Simulation summary

* SnH3BrClF (space group Pnma): rVV10 volume per atom 20 Å³ per atom
* SrCaRu2O6 (space group P4/mmm): DFT (PBEsol) DOS near E_F (about ±0.2 eV) 0.572 states/eV per atom, spin polarization near E_F 9.73 %, maximum spin magnetic moment on a single atom 1.030 Bohr magnetons